compound	symmetry	case	method	remark	result
NiAu (001)	No. 129	slab thickness = 6.9 Å	PBEsol+SOC	-	density of states within about 0.2 eV of the Fermi level 1.152 states/eV per atom; largest spin moment on one atom 0.566 μB; largest orbital moment on one atom, in size 0.058 μB
YbB2	P6/mmm	C substituting for B, 1 in 36	HSE06	doubtful: it includes the strain energy of another functional's geometry	substitution energy 0.1 eV
TiAgCuGa	No. 216	-	TM	-	density of states within about 0.4 eV of the Fermi level 0.542 states/eV per atom
MgHgS2	Cm	-	PBEsol+D3(BJ)	doubtful: it includes the strain energy of another functional's geometry	formation energy -0.9 eV/atom
Zr3N2	No. 167	-	MS1	doubtful: it includes the strain energy of another functional's geometry	formation energy -1.5 eV/atom
CsCuF3	P4/mbm	(100) surface, 6.4 Å film	HSE06	-	magnetic moment 0.2 μB/atom
Li4Ba3Bi4	C2/m	Ge substituting for Bi (6-fold site), 1 in 12	r2SCAN	-	substitution energy 1.9 eV
IrBiSb (100)	No. 14	slab thickness = 12.2 Å	HSE06	-	calculated band gap 0.0 eV
SrYZn2Ga2 (11-20)	No. 164	slab thickness = 8.9 Å	MACE-MPA-0 (machine-learned potential)	-	surface energy 1.0 J/m2
FeAu4 (101)	No. 139	slab thickness = 8.4 Å	PBEsol	-	surface energy 1.4 J/m2
MgScZrIr	No. 216	-	r2SCAN+D3(BJ)-ATM	-	formation energy -0.6 eV/atom
Sc2Pt5Zn	Pbam	(100) surface, 11.1 Å film	MACE-MPA-0 (machine-learned potential)	-	surface energy 1.8 J/m2
SnSi3C2Ge2	Fmm2	-	GFN1-xTB (tight binding)	doubtful: it relaxed to a cell whose proportions differ from the given one's by over 8%	density of states within about 0.4 eV of the Fermi level 0.166 states/eV per atom
In8Se (110)	No. 139	slab thickness = 16.0 Å	r2SCAN	-	surface energy 0.3 J/m2
RhNi3 (100)	No. 139	slab thickness = 3.5 Å	PBEsol+SOC	-	surface energy 2.5 J/m2
1T-titanium ditelluride	-	Al_Ti center, substituted fraction x = 1/9	r2SCAN+SOC	-	density of states within about 0.4 eV of the Fermi level 0.415 states/eV per atom